Computed values

r2SCAN + spin-orbit coupling run on monoclinic LiSrB3S6 (Cc), conduction electrons finished: S (900 K, doping 1e+18 cm⁻³) = -767 μV/K, S (900 K, doping 1e+19 cm⁻³) = -569 μV/K, S (900 K, doping 1e+20 cm⁻³) = -370 μV/K, S (900 K, doping 1e+21 cm⁻³) = -170 μV/K